With DFT-HSE06, we obtain for NaAgAl2O4 (Pc) a calculated smallest direct gap of 3.78 eV, a calculated band gap including spin-orbit coupling of 3.23 eV, a mass per unit volume of 4.09 g/cc and an energy above the convex hull of competing phases of 21 meV per atom.
With r2SCAN+rVV10, we obtain for the (001) face of ZrNbBi intermetallic (No. 139) a surface energy σ of 0.90 J m⁻².
Calculations on zirconium nitride (Zr₇N₉) (No. 12) with DFT-r2SCAN yield a G-modulus of 127 GPa and an elastic modulus of 323 GPa.
With DFT-r2SCAN, we obtain for the (010) face of TaW intermetallic (No. 65) an electron work function of 4.87 eV.
Calculations on the (132) face of scandium hafnium titanium nitride (ScHf₈TiN₁₂) (No. 12) (slab: large) with RPBE yield a RPBE-calculated hydrogen adsorption energy ΔE_H* of -0.12 eV.
Calculations on digallium pentatelluride (No. 87) with r2SCAN+rVV10, with faces that a learned potential relaxed and DFT didn't yield an energy of formation of a 5 nm nanocrystal based on surface slabs optimised with an ML potential instead of DFT of -0.191 eV per atom.
With r2SCAN+rVV10, we obtain for W₂TeSe₃ (No. 164) a mass per unit volume of 9.26 g/cc, an energy above the convex hull of competing phases of 34 meV per atom and a cohesive energy (E_coh) of 5.00 eV per atom.
Calculations on KZrNTe (No. 129) with DFT-r2SCAN yield an atomic volume of 26.5 Å3/atom.
Calculations on manganese aluminum boride (MnAl₂B) (No. 63) with DFT-r2SCAN yield a mass per unit volume of 4.23 g/cc, an energy above the convex hull of competing phases of 46 meV per atom, a cohesive energy (E_coh) of 4.35 eV per atom and a DOS at E_F of 0.30 per eV per atom.
Calculations on the (101̄0) face of hafnium nitride (No. 194) with DFT-r2SCAN yield an electron work function of 3.28 eV. Experiment gives HfN (Fm-3m) a work function of 3.7 eV.
Calculations on CoMnSnF6 (R3) with DFT-HSE06 yield a magnetic moment of 0.22 μB/atom.
With PET-MAD, we obtain for the (100) face of trirutile magnesium tantalate an adsorption energy of intact H₂O from a machine-learned potential, with geometries optimized by the same potential of -1.43 eV.
With DFT-r2SCAN, we obtain for potassium cobalt tantalum nitride (K₃Co₂TaN₄) (No. 2) a bulk elastic modulus of 41 GPa.
Calculations on potassium permanganate (No. 62) with r2SCAN+U yield a mass per unit volume of 2.80 g/cc and an energy above the convex hull of competing phases of 105 meV per atom. In experiments on KMnO4 (Pnma), the density is 2.7 g/cm³ (given as specific gravity).
With DFT-r2SCAN, we obtain for the (010) face of indium aluminum fluoride (InAlF₄) (No. 62) a VBM depth below vacuum of 4.69 eV.
With DD-RSH-CAM with spin-orbit coupling, we obtain for LiAl2TaW2N6 (Cmcm) a calculated DD-RSH-CAM minimum direct gap minus fundamental gap of 0.78 eV.